DFT results

## Pbcn-phase HfO<sub>2</sub> with Ba substituting 3.12% of the cations, compensated by O vacancies at 1.56% of O sites, ε<sub>xx</sub> = ε<sub>yy</sub> = -3% referred to the polar phase's (001) plane, this phase's own lowest-energy orientation, one SQS realization, Hf<sub>31</sub>BaO<sub>63</sub>
r2SCAN+rVV10 results
mean Bader charge on Ba atoms: 1.54 e
mean Bader charge on Hf atoms: 2.72 e
mean Bader charge on O atoms: -1.36 e